First-principles data

Crystal; Symmetry; Case; Theory; Remark; Result
reaction Cu(iPr-amd)* → Cu* + iPr-amd* on Al-terminated θ-CuAl2(001) precovered with 0.5 iPr-amd per nm²; -; 1.83 nm² cell, iPr-amd: N,N'-diisopropylacetamidinate; RPBE//rev-vdW-DF2; "the surface itself rearranges; the barrier may be far too high, as the top wasn't joined to the reactant; no saddle, as the path falls straight to the products"; "ΔE_max of the proposed path vs. adsorbed reactant 0.52 eV; apparent activation energy along the proposed path, relative to the reactant in the gas phase -2.13 eV"
the reaction Si2H6* → SiH3SiH2* + H* on Si-terminated Mo3Si(110) precovered with 3.7 N(CH3)2 per nm²; -; 1.35 nm² cell; harmonic transition-state theory on rev-vdW-DF2; "this method missed its lab check on clean surfaces' barriers; the saddle has no imaginary mode on a rigid slab; the layer rearranges into a higher form than its reference, and a lower one may exist; the search may have missed a lower arrangement of the layer"; log10(reaction probability per collision from the gas) at 300 °C, site blocking by the layer ignored 0.0
Si–Ge bond cleavage in SiH(GeH₃)(OH)-GeH₃ (a cluster model of SiGe) by NH₂O⁻ in aqueous solution; -; 3 added explicit waters, c(etchant) = 1 mol/L, along the associative path; ωB97M-V/SMD//B3LYP-D4; this method missed its lab check; "ΔE_elec of the reactant complex vs. separated reactants -83.8 kJ mol⁻¹; electronic energy of the first transition state (Si–O bond formation with hydrogen transfer) with respect to the isolated reactants -54.3 kJ mol⁻¹; electronic energy of adduct IM1 with respect to the separated reactants -79.4 kJ mol⁻¹; ΔE(TS2, Si–Ge cleavage) relative to separated reactants -72.0 kJ mol⁻¹; INT2 electronic energy relative to infinitely separated reactants (bond broken, new substituent on the central atom) -91.9 kJ mol⁻¹; electronic energy of the third saddle point (H transfer) relative to the separated-reactant limit -63.5 kJ mol⁻¹"
Si; -; defect pair of indium on a lattice site and selenium on a lattice site, minimum-energy configuration at every charge state; HSE06 hybrid DFT; -; "defect level E(+1/0) − Ev, hydrostatic strain with ΔV/V₀ = -1.5% 0.920 eV; defect level E(+1/0) − Ev, hydrostatic strain with ΔV/V₀ = +1.5% 0.934 eV; ε(+1/0) − E_VBM at -2% (001) biaxial strain, lowest-energy orientation 0.788 eV; ε(+1/0) − E_VBM at +2% (001) biaxial strain, lowest-energy orientation 0.734 eV; ε(+1/0) − E_VBM for the lowest-energy orientation under [110] uniaxial stress at -1% strain 0.834 eV; ε(+1/0) − E_VBM for the lowest-energy orientation under [110] uniaxial stress at +1% strain 0.866 eV"
hydroxylated m-HfO₂(1̄11) surface bearing 2.3 terminal and 2.3 bridging OH plus 2.3 H₂O per nm²; -; reaction O-H* + SiH2(NEt2)2 → O-SiH2(NEt2)* + HNEt2 (first ligand exchange), A = 1.31 nm² per surface cell; HSE06-D3(BJ)//r2SCAN+rVV10; not checked against measurements; "energy of adsorption before reaction, with negative values for bound states -1.23 eV; reaction energy at the most stable site found, from separated reactants to separated products -1.33 eV"
a Si dangling bond (backed by three O) with added H near the interface of SiO2 on Si0.5Ge0.5(001) strained to Si; -; 3.2 Å into the amorphous SiO2 from interface 2; r2SCAN meta-GGA; "one site in one model; a lower structure may be missing; the same calculation in HSE06 missed its lab check"; energy change upon passivation, with atoms supplied by or released as H₂ molecules and the Fermi energy at the center of the Si₀.₅Ge₀.₅ bandgap (negative when exothermic) -1.88 eV
amorphous SiO₂ (OSiMe3: 2.1 nm⁻², OH: 2.1 nm⁻²); -; "C atom (in C2HF3O2; bonded to 3 F and C) of reacted CF3COOH (turned into C3H4F3O2 (with CH3 from the slab, on Si)), at a coverage of 0.69/nm²"; r2SCAN ΔSCF on r2SCAN+rVV10 geometries; "its lab check passed, but had no case like this; one small patch, and a learned potential made the glass; the surface is metastable, as it has a lower form; other products may be lower"; C 1s core-level binding energy (CLBE, from the surface's pre-adsorption vacuum level, aligned to one measured peak) 297.03 eV
C_Ga near the interface of the Si₃N₄-capped polar faces of GaN; -; in the GaN, 0.5 Å away from interface 1 with Si₃N₄, gallium face (0001); TASK; "one site in one model; shallow levels aren't counted; includes a wider rearrangement of the stack"; "preferred charge state in the p-type limit (Fermi level at the GaN VBM) 1 e; favored charge state under n-type-limit conditions, EF = EC of GaN -1 e"
bixbyite In₂O₃; Ia3̄, #206; defect pair of a molybdenum dopant on an indium site and a native oxygen interstitial, charge 0, spin 1/2, on the In site with 6 O at a mean 2.19 Å, about C1 symmetry, nucleus: Mo with 7 O at 1.80 to 2.38 Å, part of the defect and with the most spin; HSE06 hybrid DFT; not checked against measurements; "molybdenum-95 NQCC -9.54 MHz; quadrupole asymmetry parameter 0.50"
orthorhombic ZrSi₂; Cmcm, #63; vacancy-mediated migration of beryllium, Si-site substitution with a V_Si partner, c < a < b setting, rich conditions bounded by elemental references or zero vacancy formation energy, other phases neglected; RPBE on r2SCAN geometries; "the same calculation in r2SCAN missed its lab check; diffusion in real samples may be far faster"; "activation energy of diffusion with equilibrium vacancies, Zr-rich 1.46 eV; activation energy of diffusion with equilibrium vacancies, Si-rich 2.29 eV"
gas-phase reaction HfF(OMe)3 → HfF(OMe)2 + OMe; -; -; a collision-limit estimate on ωB97M(2)//PBE0-D3(BJ); not checked against measurements; "log10(k∞,max/s⁻¹) at 200 °C -34.8; log10(k∞,max/s⁻¹) at 300 °C -25.2; log10(k∞,max/s⁻¹) at 400 °C -18.5"
cubic diamond (Fd-3m) with 0.781% substitution of C by As (dopant density 1.4×10²¹ cm⁻³); -; periodic charge-neutral doping, pristine r2SCAN lattice constants, SOC not included; HSE06 on r2SCAN geometries; this method missed its lab check; computed doping-induced band gap change between the host-like band edges -0.173 eV